| formula | space group | method | remark | energy of mixing from CaB2SnO6 and CaGa2SnO6 in the R-3 structure [meV/atom] |
|---|---|---|---|---|
| CaGaBSnO6 | R3 | r²SCAN+D3(BJ)-ATM | doubtful: it includes the strain energy of another functional's geometry | 128.3 |